Calculated properties

Neutral Se_{i} in Y5SiSe5 (space group #2) (33-atom simulation cell, with respect to the elemental phases) was studied in DFT (PBEsol) (remark: doubtful: it relaxed to a cell whose proportions differ from the given one's by over 8%), where its ΔE_f equals 0.5 eV. Neutral Cu_{Te} in YCu2Bi2Te2O4 (space group #139) (33-atom simulation cell, with respect to the elemental phases) was studied in r²SCAN+rVV10 (remark: doubtful: it includes the strain energy of another functional's geometry), where its ΔE_f equals 2.5 eV. Neutral V_{N} (next to 5 Sc and 1 Y) in YSc6InN8 (space group #12) (32-atom simulation cell, with respect to the elemental phases) was studied in MACE-MPA-0 (machine-learned potential), where its ΔE_f equals 3.3 eV. Within MACE-MPA-0 (machine-learned potential), neutral V_{Cr} in Cr4AlTe8 (space group #216) (26-atom simulation cell, with respect to the elemental phases) is found to have a ΔE_f of 1.7 eV. Within PET-OMat-S (machine-learned potential), neutral N_{i} in Pt3Ag4 (space group #146) (Ag-rich environment, 28 atoms per supercell) is found to have a ΔE_f of 2.1 eV. Within r2SCAN meta-GGA, neutral V_{Cu} (next to 4 Cu and 6 Sn) in AuCu5Sn4 (space group #1) (30-atom simulation cell, with respect to the elemental phases) is found to have a ΔE_f of 0.2 eV. Neutral Si_{Bi} in a sheet of SiBiTe3 (30-atom simulation cell, with respect to the elemental phases) was studied in DFT (PBEsol), where its ΔE_f equals 1.2 eV. Within DFT-LDA, neutral O_{i} in CuMn2InSe4 (space group #121) (32-atom simulation cell, with respect to the elemental phases) (remark: doubtful: it includes the strain energy of another functional's geometry) is found to have a ΔE_f of -0.2 eV. Neutral Ga_{Sb} (site 3 of 6) in In3Ga5P2Sb6 (space group #25) (32-atom simulation cell, with respect to the elemental phases) was studied in OFR2 (remark: doubtful: it includes the strain energy of another functional's geometry), where its ΔE_f equals 1.1 eV. Within PET-OMAD-S (machine-learned potential), a neutral Mg-on-In antisite in Mg3La3AuIn2 (space group P31m) (27-atom cell, from the pure elements) is found to have a ΔE_f of 1.2 eV. Within r2SCAN meta-GGA, neutral H_{i} in AuSn2Sb (space group #166) (28-atom simulation cell, with respect to the elemental phases) is found to have a ΔE_f of 0.8 eV. Within DFT (PBEsol), neutral V_{Sn} (site 2 of 3) in AuSn4Sb3 (space group #31) (32-atom simulation cell, with respect to the elemental phases) (remark: doubtful: a label or description may not fit the structure that was computed) is found to have a ΔE_f of 0.9 eV. Neutral N_{C} (next to 3 Ti and 3 W) in Ti4WC4N (space group #166) (40-atom simulation cell, with respect to the elemental phases) was studied in DFT (PBEsol), where its ΔE_f equals -1.4 eV. Neutral Co_{Ir} in ZrIrCo4 (space group #216) (24-atom simulation cell, with respect to the elemental phases) was studied in DFT (PBEsol), where its ΔE_f equals 0.8 eV. Within SOGGA, neutral V_{Sb} (site 5 of 8) in InGa3Sb4 (space group #160) (48-atom simulation cell, with respect to the elemental phases) (remark: doubtful: it includes the strain energy of another functional's geometry) is found to have a ΔE_f of 1.8 eV. Within DFT (PBEsol), neutral V_{Ca} (site 5 of 5) in Ca5MnP4 (space group #8) (30-atom simulation cell, with respect to the elemental phases) (remark: not the ground state) is found to have a ΔE_f of 2.9 eV. Neutral Br_{Tl} in Tl2PdBr4 (space group #123) (28-atom simulation cell, with respect to the elemental phases) was studied in PET-OMat-S (machine-learned potential), where its ΔE_f equals 2.7 eV. Within HSE06 hybrid DFT, neutral V_{Hf} in ScHf6N8 (space group #225) (30-atom simulation cell, with respect to the elemental phases) (remark: doubtful: it includes the strain energy of another functional's geometry) is found to have a ΔE_f of 5.2 eV. Neutral Vac_{Nb} in VTa2NbC4 (space group #119) (32-atom simulation cell, with respect to the elemental phases) was studied in r²SCAN+SOC, where its ΔE_f equals 4.5 eV. Neutral V_{S} (site 4 of 6) in Cd5ZnS6 (space group #6) (24-atom simulation cell, with respect to the elemental phases) was studied in r2SCAN meta-GGA, where its ΔE_f equals 3.2 eV. Within SevenNet-0+D3(BJ) (machine-learned potential), a neutral I vacancy in ZrVI6 (space group P-31m) (24-atom cell, from the pure elements) (remark: not the ground state) is found to have a ΔE_f of 2.2 eV. Within HSE06 hybrid DFT, a neutral Mo-on-Rh antisite (site 2 of 3) in Mo2IrRh5 (space group Amm2) (32-atom cell, from the pure elements) (remark: doubtful: it includes the strain energy of another functional's geometry) is found to have a ΔE_f of 0.0 eV. Neutral In_{Hf} (site 2 of 5) in MgHf12In3 (space group #123) (32-atom simulation cell, with respect to the elemental phases) was studied in r2SCAN meta-GGA, where its ΔE_f equals -0.1 eV. Within PET-OMat-S (machine-learned potential), neutral Ge_{Co} in TiRuCoGe (space group #216) (32-atom simulation cell, with respect to the elemental phases) is found to have a ΔE_f of 2.3 eV.